SnBiSbSe$_4$, germanium dopant on a bismuth site in a sheet, 1 in every 4 substituted; PBEsol; substitution energy 0.67 eV
TiPd$_2$Te$_4$Se$_2$ in No. 156, phosphorus dopant on a tellurium site (site 1 of 4), 1 in every 16 substituted; PBE+D3(BJ); substitution energy 0.59 eV